Calculated properties

TiBi₃SbO₉ (No. 4) / r2SCAN / vibrational frequency with the highest IR intensity 251 1/cm / integrated molar absorption coefficient of the strongest IR band 1493 km/mol / total IR intensity 16860 km/mol / highest polar LO phonon frequency 841 1/cm
ZnBeTe2 (Pmn21) / r2SCAN+rVV10 and r2SCAN / vibrational frequency with the highest IR intensity 412 1/cm / integrated molar absorption coefficient of the strongest IR band 268 km/mol / total IR intensity 1025 km/mol / highest polar LO phonon frequency 465 1/cm